Calculations on a substitutional magnesium atom complexed with a substitutional oxygen atom in carbon (C) (Fd-3m) (charge -1, spin 1/2, about Cs symmetry, nucleus: C with 4 C at 1.53 to 1.54 Å, 3.7 Å from the atom with the most spin, mean of 2 alike) with PBEsol on HSE06 geometries yield a ¹³C Fermi contact term a of 12.6 MHz, an axial component b of the carbon-13 hyperfine tensor (A∥ = a + 2b) of 1.41 MHz and a Voronoi atomic spin population ρ of 0.011 electrons. With PBEsol on HSE06 geometries, we obtain for W on Si's site in 3C-SiC (F-43m) (3C polytype, charge +1, spin 1/2, about D2d symmetry, nucleus: C with 4 Si at 1.87 to 1.89 Å, 4.77 Å from the atom with the most spin, mean of 8 alike) (remark: not a gapped ground state in this method) a ¹³C Fermi contact term a of 5.63 MHz, an axial component b of the carbon-13 hyperfine tensor (A∥ = a + 2b) of 0.38 MHz and a Voronoi atomic spin population ρ of 0.004 electrons.